Calculated properties

- m-hafnium dioxide, Ta_{Hf}–Si_{Hf} center, q = 0, S = 1/2, approximately C1 symmetry: r2SCAN on HSE06 geometries sum of Hf atomic spin populations 0.04 electrons, sum of O atomic spin populations 0.34 electrons, sum of Si atomic spin populations 0.60 electrons, sum of Ta atomic spin populations 0.02 electrons
- hafnium zirconate [Pc], Si_{Hf}–La_{Zr} center, ferroelectric orthorhombic phase with alternating (001) planes of Hf and Zr, q = 0, S = 1/2, near-C1 symmetry: HSE06 (remark: a lower, rearranged state exists) sum of Hf atomic spin populations -0.02 electrons, sum of La atomic spin populations 0.00 electrons, sum of O atomic spin populations 1.03 electrons, sum of Si atomic spin populations 0.00 electrons, sum of Zr atomic spin populations -0.01 electrons